First-principles data

ωB97M-V/SMD//B3LYP-D4 gives the aqueous cleavage of the Si-Si bond of SiH(OSiH3)(SiH3)-SiH3 (a cluster model of silicon's native oxide) by water (helped by NH3) (associative alternative to the lowest reaction path identified, at 1 M etchant with 3 more explicit waters) (remark: this method missed its lab check) a ΔG‡(25 °C, largest rise from reactants or any earlier minimum) of 56.2 kJ/mol.